Relaxed structures from a DFT study of these cases:
- a regular Ge-Ge bond with added 2 H near the interface of nitrided GeO2 on Ge(001)
- a regular Ge-Ge bond near the interface of nitrided GeO2 on Ge(001)

They can include metastable forms and reference structures, such as a clean host or a free molecule. Learned potentials proposed many of the starting structures, and made any amorphous part.

A periodic cell (Ge125H6N8O56), relaxed in r2SCAN:
195
Lattice="11.3532 0 0 0 11.3532 0 0.4159 -0.037 28.0251" pbc="T T T"
O 5.589 5.555 0.21
O 0.027 6.176 0.186
Ge 4.471 10.066 0.702
Ge 1.237 1 0.837
Ge 6.898 6.637 0.788
Ge 10.7 10.653 0.925
Ge 4.408 4.441 0.967
Ge 1.433 7.021 0.976
Ge 9.72 3.731 1.094
Ge 7.084 1.228 1.215
H 6.063 0.035 1.305
H 8.629 2.74 1.598
Ge 5.918 8.547 2.056
Ge 0.27 2.792 2.236
Ge 8.627 5.634 2.205
Ge 0.199 8.722 2.199
Ge 2.996 11.33 2.23
Ge 8.883 0.079 2.362
Ge 5.768 2.903 2.357
Ge 2.923 5.708 2.389
Ge 10.091 7.159 3.533
Ge 4.447 7.206 3.618
Ge 7.374 9.889 3.585
Ge 4.365 1.423 3.691
Ge 1.585 4.211 3.732
Ge 7.257 4.289 3.74
Ge 1.644 9.944 3.743
Ge 10.194 1.508 3.804
Ge 0.131 5.701 5.022
Ge 5.881 11.322 4.998
Ge 0.214 0.012 5.149
Ge 5.828 5.743 5.08
Ge 3.052 8.529 5.13
Ge 8.701 8.487 5.077
Ge 2.98 2.805 5.163
Ge 8.69 2.88 5.15
Ge 7.271 1.39 6.48
Ge 4.424 4.279 6.498
Ge 10.101 4.316 6.529
Ge 1.596 7.069 6.477
Ge 7.261 7.119 6.521
Ge 10.125 9.923 6.506
Ge 4.477 9.956 6.509
Ge 1.581 1.412 6.599
Ge 3.042 -0.01 7.941
Ge 8.698 -0.003 7.92
Ge 5.853 2.834 7.884
Ge 3.004 5.671 7.936
Ge 8.683 5.714 7.934
Ge 0.196 8.497 7.903
Ge 0.153 2.868 7.956
Ge 5.856 8.531 7.953
Ge 4.442 1.424 9.33
Ge 7.259 4.269 9.304
Ge 10.123 7.114 9.341
Ge 1.628 9.892 9.338
Ge 10.089 1.433 9.377
Ge 1.595 4.255 9.371
Ge 4.425 7.095 9.374
Ge 7.292 9.943 9.354
Ge 5.86 0.014 10.739
Ge 0.196 11.31 10.726
Ge 3.022 2.812 10.759
Ge 8.646 2.896 10.761
Ge 0.181 5.701 10.757
Ge 5.86 5.653 10.765
Ge 3.017 8.503 10.828
Ge 8.706 8.518 10.76
Ge 1.626 1.342 12.152
Ge 7.2 1.486 12.157
Ge 4.441 4.217 12.181
Ge 10.076 4.335 12.166
Ge 1.577 7.066 12.244
Ge 7.298 7.086 12.174
Ge 4.496 9.941 12.2
Ge 10.138 9.908 12.176
Ge 8.679 0.068 13.436
Ge 11.481 2.796 13.416
Ge 3.093 -0.012 13.64
Ge 3.032 5.595 13.595
Ge 5.912 8.491 13.611
Ge 5.777 2.811 13.701
Ge 8.704 5.763 13.686
Ge 11.484 8.463 13.682
Ge 10.055 1.462 14.864
Ge 1.526 4.097 14.862
Ge 7.361 10.034 14.905
Ge 7.292 4.24 15
Ge 4.464 7.042 14.985
Ge 1.655 9.89 14.984
Ge 4.391 1.376 15.252
Ge 10.002 7.208 15.295
Ge 11.577 0.092 16.148
Ge 0.345 5.689 16.251
Ge 2.77 8.132 16.341
Ge 8.732 2.861 16.356
Ge 6.016 5.782 16.398
Ge 2.533 2.555 16.517
Ge 9.063 9.272 16.5
Ge 5.982 11.27 16.5
O 1.704 6.755 16.558
O 7.196 7.056 16.863
N 1.233 1.33 17.191
H 9.664 3.706 17.216
N 10.47 10.316 17.174
O 4.954 10.167 17.454
Ge 7.248 1.577 17.793
O 11.545 4.763 17.79
N 2.971 3.626 18.018
O 5.416 5.244 17.98
O 3.193 8.206 18.05
O 5.707 2.453 18.06
N 8.081 9.391 18.098
Ge 7.323 7.776 18.475
Ge 4.712 3.77 18.614
Ge 4.555 9.018 18.721
Ge 1.56 0.641 18.838
O 11.213 7.866 18.827
Ge 11.121 9.611 18.763
O 1.399 10.242 18.786
Ge 1.562 4.457 18.866
O 5.751 7.846 19.19
O 3.216 0.956 19.282
N 8.2 1.105 19.344
O 8.407 6.795 19.385
Ge 8.449 10.598 19.492
O 1.871 5.999 19.622
O 8.538 3.995 19.817
O 0.424 0.944 20.125
O 10.058 10.166 20.051
Ge 0.454 6.88 20.161
O 0.983 3.582 20.255
O 4.144 9.701 20.26
O 4.835 3.778 20.364
Ge 8.831 5.582 20.535
Ge 3.918 0.013 20.588
O 7.256 10.017 20.615
Ge 8.463 2.426 20.654
O 5.418 0.856 20.835
O 10.537 5.854 20.829
Ge 11.646 2.309 21.193
Ge 5.405 2.507 21.438
O 1.064 7.921 21.413
O 9.944 2.385 21.614
O 7.117 2.655 21.801
O 2.888 0.081 21.981
O 7.877 5.701 22.003
Ge 7.346 9.98 22.357
O 1.234 2.227 22.683
O 4.213 2.549 22.744
O 8.194 8.462 22.675
O 8.466 11.261 22.874
Ge 2.805 1.503 22.998
Ge 7.34 6.997 23.05
O 5.625 7.385 22.955
H 5.97 10.1 22.955
Ge 1.421 7.487 23.061
O 1.566 5.704 23.182
O 2.965 8.171 23.533
O 11.441 8.295 23.885
Ge 4.391 7.379 24.195
Ge 8.589 0.118 24.616
O 3.005 0.836 24.6
O 4.074 5.693 24.572
Ge 2.408 5.165 24.658
O 7.545 6.579 24.709
O 6.871 0.147 25.065
O 9.334 1.615 25.142
O 2.509 3.497 25.181
Ge 11.002 9.393 25.175
O 9.34 9.979 25.201
O 0.46 10.959 25.168
O 10.19 5.755 25.743
O 1.608 6.264 25.746
O 4.819 8.232 25.667
Ge 2.038 0.005 25.814
H 6.9 3.991 25.857
O 5.06 2.233 26.011
Ge 8.45 5.81 25.965
N 7.888 4.107 26.051
O 2.493 9.746 26.288
Ge 6.17 0.931 26.468
Ge 3.392 2.632 26.485
Ge 8.784 2.607 26.51
Ge 11.468 6.621 26.544
O 11.169 8.355 26.594
Ge 3.782 8.764 27.002
N 2.236 1.299 27.098
O 8.2 6.915 27.316
O 5.171 11.179 27.349
N 7.62 1.508 27.422
O 10.201 3.152 27.399
H 10.505 10.395 27.578
O 2.991 7.358 27.709
O 3.636 3.765 27.816

A periodic cell (Ge125H6N8O56, charge +1, net moment 1 μB), relaxed in r2SCAN:
195
Lattice="11.3532 0 0 0 11.3532 0 0.4159 -0.037 28.0251" pbc="T T T"
O 0.257 6.101 0.045
O 5.649 5.451 0.123
O 5.583 0.072 0.164
Ge 6.908 6.568 0.745
Ge 1.194 0.956 0.777
Ge 4.532 10.083 0.789
Ge 4.428 4.417 0.928
Ge 10.641 10.63 0.872
Ge 9.77 3.816 1.076
Ge 1.613 7.189 1.064
Ge 7.369 1.58 1.223
H 8.606 2.725 1.53
Ge 5.874 8.458 2.057
Ge 0.244 2.725 2.238
Ge 0.07 8.692 2.172
Ge 2.918 11.283 2.218
Ge 8.539 5.596 2.277
Ge 8.811 11.326 2.328
Ge 5.68 2.85 2.371
Ge 2.961 5.666 2.393
Ge 10.063 7.094 3.568
Ge 7.293 9.837 3.585
Ge 4.313 1.338 3.695
Ge 1.553 4.19 3.722
Ge 4.444 7.158 3.664
Ge 1.573 9.883 3.725
Ge 10.122 1.437 3.783
Ge 7.181 4.221 3.786
Ge 0.112 5.656 5.046
Ge 5.836 11.274 5.018
Ge 2.953 2.775 5.146
Ge 5.801 5.707 5.131
Ge 2.999 8.488 5.126
Ge 8.664 8.464 5.073
Ge 0.173 11.33 5.14
Ge 8.651 2.823 5.16
Ge 7.23 1.348 6.5
Ge 4.383 4.238 6.517
Ge 10.067 4.27 6.536
Ge 1.564 7.034 6.501
Ge 7.241 7.099 6.542
Ge 4.423 9.916 6.519
Ge 10.084 9.897 6.511
Ge 1.546 1.387 6.587
Ge 5.818 2.802 7.898
Ge 8.657 5.681 7.941
Ge 0.161 8.475 7.909
Ge 2.996 11.316 7.942
Ge 8.665 11.321 7.933
Ge 11.468 2.826 7.959
Ge 2.971 5.639 7.954
Ge 5.813 8.499 7.962
Ge 4.402 1.396 9.336
Ge 7.224 4.246 9.312
Ge 10.092 7.09 9.348
Ge 1.589 9.872 9.349
Ge 10.056 1.405 9.392
Ge 1.554 4.224 9.377
Ge 4.391 7.067 9.39
Ge 7.252 9.919 9.36
Ge 5.825 -0.006 10.745
Ge 0.161 11.287 10.741
Ge 2.987 2.79 10.766
Ge 8.615 2.879 10.767
Ge 5.83 5.633 10.777
Ge 11.508 5.683 10.765
Ge 2.984 8.485 10.835
Ge 8.672 8.496 10.763
Ge 1.593 1.325 12.164
Ge 7.166 1.472 12.16
Ge 4.406 4.202 12.188
Ge 10.044 4.324 12.172
Ge 7.267 7.071 12.183
Ge 4.462 9.928 12.21
Ge 10.104 9.887 12.185
Ge 1.549 7.052 12.256
Ge 8.646 0.054 13.436
Ge 11.454 2.791 13.419
Ge 3.007 5.588 13.608
Ge 5.886 8.485 13.615
Ge 3.064 11.333 13.65
Ge 5.745 2.801 13.702
Ge 8.683 5.761 13.691
Ge 11.452 8.449 13.69
Ge 10.024 1.455 14.855
Ge 1.489 4.1 14.871
Ge 7.332 10.029 14.915
Ge 7.264 4.241 14.991
Ge 4.444 7.044 14.996
Ge 1.621 9.883 14.989
Ge 4.36 1.379 15.255
Ge 9.975 7.208 15.313
Ge 11.548 0.097 16.146
Ge 8.713 2.869 16.34
Ge 0.316 5.691 16.272
Ge 2.74 8.129 16.346
Ge 6.012 5.793 16.398
Ge 2.505 2.567 16.513
Ge 9.038 9.279 16.514
Ge 5.955 11.281 16.495
O 1.682 6.749 16.583
O 7.221 7.03 16.901
N 1.202 1.344 17.184
H 9.651 3.71 17.199
N 10.441 10.334 17.19
O 4.934 10.191 17.472
Ge 7.23 1.593 17.773
O 11.527 4.795 17.836
N 2.954 3.65 18.008
O 5.405 5.262 17.978
O 5.691 2.462 18.074
O 3.163 8.224 18.056
N 8.057 9.403 18.118
Ge 7.306 7.785 18.497
Ge 4.695 3.79 18.595
Ge 4.533 9.029 18.718
Ge 1.536 0.667 18.829
Ge 11.095 9.646 18.779
O 1.375 10.267 18.818
Ge 1.567 4.491 18.878
O 11.197 7.9 18.862
O 3.201 0.98 19.247
O 5.728 7.861 19.197
N 8.192 1.133 19.326
O 8.374 6.877 19.503
Ge 8.428 10.628 19.49
O 1.883 6.037 19.649
O 8.517 4.028 19.793
O 0.396 0.995 20.11
O 10.031 10.196 20.07
Ge 0.451 6.899 20.164
O 1.048 3.617 20.296
O 4.818 3.817 20.348
O 4.128 9.719 20.261
Ge 3.905 0.038 20.548
Ge 8.85 5.587 20.538
Ge 8.453 2.454 20.625
O 7.231 10.113 20.647
O 5.397 0.882 20.824
O 10.56 5.839 20.817
Ge 11.635 2.353 21.185
Ge 5.397 2.54 21.4
O 1.002 7.921 21.486
O 9.93 2.44 21.598
O 7.106 2.681 21.778
O 2.855 0.127 21.929
O 7.99 5.681 22.075
Ge 7.358 10.003 22.374
O 8.278 8.51 22.603
O 1.208 2.249 22.692
O 4.209 2.596 22.718
Ge 2.799 1.549 22.943
O 5.74 7.403 22.916
Ge 7.461 7.04 23.025
Ge 1.536 7.416 23.046
H 5.997 10.076 23.018
O 8.431 11.28 22.998
O 1.684 5.645 23.205
O 3.072 8.123 23.491
Ge 4.521 7.374 24.154
O 11.646 8.02 24.184
O 3.044 0.844 24.527
O 4.259 5.672 24.52
Ge 2.614 5.104 24.613
Ge 8.657 0.014 24.725
O 7.687 6.783 24.726
O 2.677 3.437 25.115
O 0.52 10.926 25.089
O 9.476 1.486 25.212
H 7.214 3.992 25.24
Ge 11.114 9.36 25.225
O 9.436 9.845 25.202
O 7.007 11.302 25.4
N 8.148 4.132 25.608
O 10.349 5.811 25.636
O 4.938 8.229 25.633
Ge 2.09 0.02 25.727
O 1.867 6.108 25.849
Ge 8.593 5.849 25.859
O 5.076 1.944 26.121
O 2.622 9.767 26.143
Ge 11.661 6.704 26.289
Ge 8.934 2.708 26.376
Ge 3.454 2.564 26.477
Ge 6.373 0.926 26.704
O 11.362 8.374 26.7
Ge 3.938 8.898 26.924
N 2.271 1.262 27.053
O 8.37 6.75 27.349
N 7.747 1.842 27.439
O 10.259 3.341 27.359
H 10.413 10.393 27.529
O 3.659 3.775 27.739
O 3.143 7.571 27.793
H 1.154 5.24 27.875

A periodic cell (Ge125H6N8O56, charge +2), relaxed in r2SCAN:
195
Lattice="11.3532 0 0 0 11.3532 0 0.4159 -0.037 28.0251" pbc="T T T"
Ge 11.133 4.043 0.125
O 11.32 6.01 0.092
O 5.518 11.343 0.12
O 5.698 5.425 0.173
Ge 1.258 0.903 0.844
Ge 7.057 6.424 0.777
Ge 4.562 9.979 0.759
Ge 4.489 4.361 0.948
Ge 10.659 10.595 0.913
Ge 1.451 7.011 1.016
Ge 7.617 1.885 1.192
H 8.646 3.023 1.394
Ge 5.96 8.399 2.067
Ge 0.263 2.79 2.203
Ge 8.761 5.383 2.239
Ge 0.073 8.638 2.212
Ge 2.999 11.212 2.25
Ge 8.789 0.063 2.265
Ge 5.769 2.838 2.393
Ge 2.972 5.638 2.352
Ge 7.33 9.874 3.538
Ge 9.987 7.082 3.562
Ge 4.439 7.163 3.622
Ge 4.364 1.34 3.67
Ge 10.092 1.509 3.717
Ge 1.599 4.19 3.713
Ge 1.587 9.87 3.718
Ge 7.206 4.296 3.774
Ge 0.13 5.691 5.022
Ge 5.873 11.287 5.017
Ge 0.182 0.033 5.085
Ge 2.994 2.772 5.141
Ge 5.794 5.746 5.132
Ge 3.025 8.5 5.13
Ge 8.669 8.521 5.084
Ge 8.651 2.872 5.158
Ge 7.262 1.365 6.485
Ge 4.408 4.252 6.505
Ge 10.097 4.293 6.511
Ge 1.588 7.047 6.484
Ge 7.248 7.135 6.524
Ge 4.459 9.925 6.503
Ge 10.109 9.944 6.485
Ge 1.571 1.395 6.56
Ge 8.683 -0.01 7.94
Ge 5.842 2.816 7.897
Ge 8.681 5.707 7.926
Ge 0.183 8.505 7.892
Ge 3.023 11.33 7.935
Ge 0.146 2.847 7.952
Ge 2.987 5.652 7.953
Ge 5.835 8.524 7.981
Ge 4.428 1.409 9.325
Ge 7.252 4.264 9.295
Ge 10.111 7.116 9.328
Ge 1.617 9.885 9.334
Ge 10.08 1.426 9.377
Ge 1.578 4.238 9.371
Ge 4.412 7.075 9.381
Ge 7.278 9.938 9.363
Ge 0.188 11.307 10.739
Ge 5.845 0.013 10.759
Ge 3.011 2.804 10.768
Ge 8.639 2.895 10.77
Ge 5.855 5.643 10.78
Ge 0.167 5.7 10.761
Ge 3.005 8.497 10.836
Ge 8.697 8.511 10.77
Ge 1.62 1.339 12.158
Ge 7.189 1.489 12.163
Ge 4.436 4.205 12.184
Ge 10.06 4.339 12.168
Ge 1.567 7.06 12.243
Ge 7.288 7.084 12.178
Ge 4.483 9.934 12.204
Ge 10.131 9.904 12.178
Ge 11.476 2.804 13.428
Ge 8.675 0.064 13.454
Ge 3.027 5.595 13.609
Ge 5.902 8.49 13.628
Ge 3.083 -0.014 13.655
Ge 5.769 2.812 13.724
Ge 8.692 5.766 13.701
Ge 11.479 8.462 13.698
Ge 10.045 1.473 14.867
Ge 1.524 4.102 14.869
Ge 7.343 10.038 14.916
Ge 7.283 4.249 15.011
Ge 4.456 7.044 14.995
Ge 1.647 9.893 14.992
Ge 4.385 1.372 15.258
Ge 9.989 7.215 15.297
Ge 11.569 0.103 16.167
Ge 0.334 5.693 16.272
Ge 8.726 2.87 16.365
Ge 6.019 5.803 16.42
Ge 2.764 8.141 16.369
Ge 2.527 2.56 16.532
Ge 9.052 9.292 16.53
Ge 5.975 11.273 16.528
O 1.669 6.788 16.562
O 7.195 7.076 16.887
N 1.228 1.339 17.199
H 9.666 3.712 17.22
N 10.465 10.329 17.19
O 4.947 10.151 17.452
Ge 7.241 1.596 17.805
O 11.541 4.769 17.807
O 5.704 2.483 18.041
N 2.97 3.642 18.013
O 5.406 5.273 17.994
O 3.19 8.205 18.073
N 8.073 9.411 18.125
Ge 7.32 7.791 18.505
Ge 4.708 3.791 18.615
Ge 4.55 9.026 18.744
Ge 11.111 9.637 18.792
O 1.39 10.262 18.801
Ge 1.555 0.661 18.855
Ge 1.567 4.467 18.878
O 11.215 7.894 18.855
O 5.751 7.864 19.224
O 3.22 0.971 19.264
N 8.208 1.137 19.345
O 8.411 6.828 19.425
Ge 8.438 10.631 19.511
O 1.888 6.017 19.613
O 8.546 4.019 19.81
O 0.419 0.969 20.139
O 10.044 10.192 20.075
Ge 0.473 6.892 20.163
O 1.022 3.594 20.278
O 4.136 9.727 20.273
O 4.832 3.806 20.362
Ge 8.861 5.592 20.541
Ge 3.921 0.044 20.582
O 7.217 10.114 20.632
Ge 8.468 2.457 20.656
O 5.416 0.892 20.83
O 10.569 5.853 20.824
Ge 11.646 2.335 21.208
Ge 5.41 2.54 21.435
O 1.096 7.899 21.445
O 9.944 2.415 21.622
O 7.12 2.687 21.802
O 2.881 0.128 21.967
O 7.955 5.696 22.044
Ge 7.322 10.003 22.367
O 8.227 8.502 22.569
O 1.23 2.259 22.705
O 4.227 2.587 22.751
O 5.685 7.382 22.919
Ge 2.812 1.548 22.988
Ge 7.41 7.04 23.014
H 5.951 10.078 22.99
O 8.405 11.27 22.979
Ge 1.518 7.418 23.055
O 1.66 5.643 23.232
O 3.044 8.12 23.541
O 11.56 8.129 24.004
Ge 4.486 7.343 24.179
O 3.018 0.851 24.58
O 4.21 5.648 24.556
Ge 8.649 0.002 24.71
Ge 2.559 5.099 24.665
O 7.631 6.801 24.715
O 0.5 10.916 25.137
O 9.464 1.491 25.156
O 2.677 3.42 25.159
H 7.131 4.002 25.196
Ge 11.099 9.333 25.185
O 9.427 9.843 25.196
O 7.013 11.278 25.398
N 8.084 4.133 25.514
O 10.3 5.83 25.536
O 4.897 8.161 25.682
Ge 2.07 -0.013 25.766
Ge 8.552 5.837 25.81
O 1.784 6.121 25.863
O 5.086 1.882 26.108
O 2.608 9.738 26.169
Ge 8.884 2.724 26.289
Ge 11.569 6.622 26.39
Ge 3.483 2.51 26.489
O 11.349 8.334 26.644
Ge 6.389 0.878 26.728
Ge 3.863 8.797 26.955
N 2.279 1.215 27.109
H 1.321 3.789 27.157
O 10.137 3.461 27.264
O 8.368 6.725 27.317
N 7.757 1.84 27.403
H 10.503 10.349 27.546
O 3.75 3.686 27.774
O 3.005 7.498 27.807

A periodic cell (Ge125H6N8O56, charge +2), relaxed in r2SCAN:
195
Lattice="11.3532 0 0 0 11.3532 0 0.4159 -0.037 28.0251" pbc="T T T"
O 5.68 0.119 0.223
O 5.642 5.391 0.173
O 0.249 6.202 0.254
Ge 6.872 6.551 0.74
Ge 4.559 10.111 0.818
Ge 1.179 0.907 0.854
Ge 10.666 10.559 0.934
Ge 4.421 4.371 0.988
Ge 7.243 1.453 1.141
Ge 1.579 7.113 1.101
Ge 9.76 3.815 1.168
H 8.648 2.685 1.391
Ge 5.872 8.454 2.074
Ge 0.26 2.712 2.259
Ge 8.555 5.641 2.282
Ge 0.18 8.692 2.277
Ge 2.957 11.302 2.265
Ge 8.819 11.336 2.325
Ge 5.725 2.842 2.409
Ge 2.977 5.667 2.425
Ge 10.082 7.131 3.586
Ge 7.303 9.842 3.588
Ge 4.337 1.359 3.739
Ge 1.568 4.192 3.731
Ge 4.448 7.152 3.688
Ge 10.111 1.456 3.793
Ge 7.217 4.235 3.794
Ge 1.619 9.927 3.799
Ge 5.85 11.275 5.042
Ge 0.119 5.665 5.051
Ge 5.823 5.716 5.143
Ge 8.676 8.479 5.093
Ge 0.178 0.008 5.168
Ge 2.958 2.789 5.176
Ge 8.666 2.842 5.186
Ge 3.033 8.499 5.165
Ge 7.242 1.358 6.511
Ge 4.399 4.252 6.53
Ge 1.576 7.042 6.507
Ge 10.098 9.911 6.527
Ge 1.554 1.406 6.615
Ge 10.086 4.287 6.553
Ge 7.256 7.109 6.556
Ge 4.449 9.921 6.552
Ge 5.826 2.808 7.911
Ge 0.172 8.481 7.919
Ge 8.676 11.331 7.947
Ge 0.136 2.853 7.986
Ge 2.984 5.65 7.966
Ge 8.675 5.697 7.957
Ge 5.838 8.507 7.988
Ge 3.011 11.329 7.96
Ge 7.237 4.256 9.317
Ge 4.414 1.407 9.353
Ge 10.068 1.419 9.398
Ge 1.573 4.242 9.399
Ge 4.404 7.077 9.401
Ge 10.107 7.101 9.364
Ge 1.602 9.877 9.356
Ge 7.27 9.93 9.379
Ge 0.175 11.299 10.744
Ge 5.836 0.002 10.757
Ge 3.001 2.803 10.781
Ge 8.626 2.888 10.773
Ge 5.843 5.64 10.783
Ge 0.169 5.695 10.781
Ge 2.997 8.493 10.844
Ge 8.687 8.507 10.776
Ge 1.604 1.335 12.168
Ge 7.178 1.48 12.166
Ge 4.42 4.213 12.197
Ge 10.054 4.331 12.178
Ge 7.277 7.082 12.187
Ge 4.473 9.933 12.216
Ge 10.117 9.9 12.191
Ge 1.563 7.06 12.266
Ge 8.659 0.066 13.443
Ge 11.46 2.793 13.424
Ge 3.024 5.598 13.618
Ge 5.894 8.488 13.624
Ge 3.071 -0.018 13.651
Ge 5.757 2.808 13.706
Ge 8.686 5.765 13.692
Ge 11.467 8.461 13.692
Ge 10.032 1.462 14.869
Ge 1.506 4.098 14.866
Ge 7.343 10.033 14.913
Ge 7.268 4.249 14.995
Ge 4.454 7.051 15.012
Ge 1.631 9.889 14.995
Ge 4.373 1.375 15.25
Ge 9.987 7.208 15.302
Ge 11.555 0.095 16.155
Ge 8.715 2.88 16.344
Ge 0.328 5.694 16.256
Ge 6.014 5.788 16.413
Ge 2.747 8.139 16.355
Ge 2.515 2.553 16.507
Ge 9.052 9.274 16.503
Ge 5.966 11.281 16.502
O 1.689 6.756 16.573
O 7.234 7.013 16.908
N 1.216 1.335 17.187
H 9.649 3.722 17.205
N 10.448 10.328 17.191
O 4.926 10.212 17.478
Ge 7.223 1.611 17.771
O 11.518 4.782 17.803
N 2.949 3.628 18
O 5.402 5.249 17.989
O 5.68 2.451 18.106
O 3.16 8.245 18.064
N 8.06 9.401 18.092
Ge 7.311 7.788 18.495
Ge 4.68 3.783 18.61
Ge 4.534 9.045 18.726
Ge 1.523 0.672 18.846
Ge 11.093 9.641 18.79
O 1.369 10.273 18.836
Ge 1.551 4.464 18.852
O 11.219 7.899 18.867
O 5.727 7.866 19.185
O 3.17 1 19.319
N 8.193 1.153 19.315
O 8.378 6.89 19.512
Ge 8.419 10.642 19.453
O 1.908 6.006 19.593
O 8.537 4.04 19.788
O 0.351 0.995 20.1
O 10.003 10.187 20.066
Ge 0.512 6.897 20.153
O 0.989 3.618 20.27
O 4.125 9.721 20.275
O 4.764 3.809 20.365
Ge 8.89 5.597 20.526
O 7.137 10.163 20.533
Ge 3.879 0.031 20.596
Ge 8.425 2.47 20.622
O 10.593 5.874 20.823
O 5.368 0.882 20.889
Ge 11.592 2.355 21.171
Ge 5.353 2.55 21.432
O 1.18 7.886 21.43
O 9.892 2.439 21.613
O 7.074 2.722 21.774
O 2.85 0.09 21.999
O 8.035 5.674 22.074
Ge 7.213 10.006 22.254
O 8.218 8.567 22.413
O 1.166 2.251 22.674
O 4.163 2.591 22.758
H 5.846 9.981 22.887
O 8.226 11.306 22.939
Ge 2.746 1.545 22.959
Ge 7.609 7.074 23.018
Ge 1.577 7.44 23.053
O 5.88 7.277 23.175
O 1.664 5.667 23.282
O 3.146 8.093 23.513
O 11.588 8.197 23.922
Ge 4.536 7.325 24.268
H 7.947 4.071 24.428
Ge 8.534 -0.032 24.649
O 2.882 0.928 24.593
O 4.224 5.637 24.641
O 8.409 6.965 24.565
Ge 2.548 5.166 24.733
O 9.326 1.484 25.107
Ge 11.027 9.311 25.13
O 9.352 9.842 25.112
O 0.411 10.905 25.187
O 2.514 3.508 25.28
N 8.12 4.179 25.426
O 6.92 11.265 25.415
O 4.945 8.212 25.732
Ge 1.987 0.006 25.77
Ge 8.676 5.86 25.837
O 1.868 6.348 25.845
O 4.906 1.823 26.127
O 10.45 5.57 26.05
Ge 8.764 2.703 26.23
O 2.607 9.773 26.154
Ge 3.333 2.544 26.541
Ge 11.715 6.659 26.627
O 11.187 8.32 26.592
Ge 6.287 0.941 26.669
H 10.45 4.255 26.759
Ge 3.915 8.929 26.969
N 2.151 1.236 27.12
O 10.137 3.412 27.27
O 8.225 6.73 27.273
N 7.626 1.945 27.388
H 10.498 10.294 27.578
O 3.662 3.665 27.849
O 3.172 7.652 27.93
